H2O* on Ru(10-15) with C5H5 preadsorbed at 1.8 nm⁻² (lateral cell area: 1.69 nm²) was studied in optB88-vdW//rev-vdW-DF2 (remark: the same calculation in rev-vdW-DF2 missed its lab check on clean surfaces), where its energy of adsorption (negative = exothermic) equals -0.69 eV.